reaction W(Cp)* + O* → W* + cyclo[CH(O)CHCHCHCH]* on W(110)
functional: harmonic transition-state theory on RPBE//rev-vdW-DF2
remark: the saddle is only one stage's, and another may be higher; the barrier may be too low, as DFT didn't follow the whole path; DFT didn't follow the whole path
log10 of the forward rate constant in s⁻¹ (200 °C, per site at unit coverages): -20.1
log10 of the forward rate constant in s⁻¹ (300 °C, per site at unit coverages): -14.6
log10 of the forward rate constant in s⁻¹ (400 °C, per site at unit coverages): -10.8
log10 of the backward rate constant in s⁻¹ (300 °C, per site at unit coverages): 4.9

CH2CH* + O* → CH2C* + OH* step on the (110) surface of Mo
functional: harmonic transition-state theory on rev-vdW-DF2
remark: this method missed its lab check on barriers
log10 of the forward rate constant in s⁻¹ (200 °C, per site at unit coverages): -1.7
log10 of the forward rate constant in s⁻¹ (300 °C, per site at unit coverages): 0.9
log10 of the forward rate constant in s⁻¹ (400 °C, per site at unit coverages): 2.8
log10 of the backward rate constant in s⁻¹ (300 °C, per site at unit coverages): 8.7

the reaction TiBr4* + SiH3* → TiBr3* + SiH3Br* on Si-terminated C49-TiSi2(021) (axes a < c < b)
functional: harmonic transition-state theory on optB88-vdW//rev-vdW-DF2
remark: the same calculation in rev-vdW-DF2 missed its lab check on barriers; the barrier may be too low, as DFT didn't follow the whole path; a lower minimum lies just before the saddle; DFT didn't follow the whole path
log10 of the forward rate constant in s⁻¹ (200 °C, per site at unit coverages): 3.4
log10 of the forward rate constant in s⁻¹ (300 °C, per site at unit coverages): 4.9
log10 of the forward rate constant in s⁻¹ (400 °C, per site at unit coverages): 6.0

reaction Cu(acac)2* → Cu(acac)* + acac* on Al-terminated θ-CuAl2(001), acac: acetylacetonate
functional: harmonic transition-state theory on optB88-vdW//rev-vdW-DF2
remark: the same calculation in rev-vdW-DF2 missed its lab check on barriers; a bond is so stretched that an adsorbate may be little more than its pieces; the saddle has no imaginary mode on a rigid slab; the surface itself rearranges; it probably has a faster way to split
log10 of the forward rate constant in s⁻¹ (200 °C): 10.2
log10 of the forward rate constant in s⁻¹ (300 °C): 10.6
log10 of the forward rate constant in s⁻¹ (400 °C): 10.8